Computed values

Crystal  Symmetry  System  Method  Remark  Surface energy γ [J m⁻²]  lab value
CdNa4S4Zn(001) surface  I222, no. 23  5.4 Å thick film  PBEsol  -  0.31  -
titanium (Ti)  Fm-3m, no. 225  (001) face, 14.2 Å thick film  revPBE  -  1.52  Ti (phase not stated): mean surface energy = 1.7 J/m² (high temperature, printed temperature unit doubtful)
cubic gallium(III) antimonide(110) surface  -  10.8 Å thick film  SCAN  doubtful: it includes the strain energy of another functional's geometry  0.59  -
FeMnNiPt(11-20) surface  R3m, no. 160  8.0 Å thick film  MACE-MPA-0 (machine-learned potential)  not the ground state  2.05  -
KNiFeAs2  I-4m2  (100) surface, 7.6 Å film  PBE  doubtful  0.86  -
ε-trinickel nitride(11-20) surface  -  11.5 Å thick film  PBEsol  doubtful: it includes the strain energy of another functional's geometry  2.38  -
LaCuOS  P4/nmm  (100) surface, 4.0 Å film  PBE  -  0.66  -
NbSi4Ti(110) surface  F222, no. 22  4.1 Å thick film  PET-MAD-S 1.6 (machine-learned potential)  -  2.26  -
LaTaO4  I-4m2  (100) surface, 4.0 Å film  MACE-MPA-0 (machine-learned potential)  -  0.51  -
nickel monosilicide (NiSi)  Pmmn, no. 59  (001) face, 18.7 Å thick film  r2SCAN  doubtful: it includes the strain energy of another functional's geometry  2.02  -
AgAu5(100) surface  C2/m, no. 12  7.2 Å thick film  PBE  -  0.66  -
fcc platinum(001) surface  -  13.7 Å thick film  RPBE  doubtful: it includes the strain energy of another functional's geometry  1.60  Pt (Fm-3m): mean surface energy = 2.28 J/m² (polycrystal)